DFT results

* LaYIn (P6_3/mmc, hexagonal): r²SCAN field gradient Vzz (In) 2.37 ×10²¹ V/m², field gradient's asymmetry (In) 0.00, quadrupole coupling size (In) 44.3 MHz, highest NQR line (In) 7.38 MHz
* CrCo2ZnC (P4/mmm): r²SCAN nearest neighbours (Co–C) 1.88 Å, nearest neighbours (Cr–C) 1.93 Å, nearest neighbours (Cr–Zn) 2.66 Å